Simulation summary

When GaN(0001) with 75% of the surface Ga atoms terminated by NH<sub>2</sub> and 25% by NH<sub>3</sub>, after adsorption of 3.8 HCl/nm² (1.05 nm² cell) is calculated with r2SCAN+rVV10 (remark: a rebuilt layer, which a real surface needn't reach; the polar slab has an unscreened field), the vacuum-referenced VBM of the slab's upper half is -6.34 eV and the conduction band minimum of the slab's upper half relative to vacuum is -3.05 eV.
We ran HSE06//r2SCAN+rVV10 on the fluorinated (110) surface of rutile GeO<sub>2</sub> bearing 5.6 terminal and 5.6 bridging F atoms per nm², following uptake of 3.7 HF molecules per nm² (1.07 nm² cell) (remark: a rebuilt layer, which a real surface needn't reach; sensitive to the slab's thickness) and found that its vacuum-referenced VBM of the slab's upper half is -10.41 eV and its conduction band minimum of the slab's upper half relative to vacuum is -6.30 eV.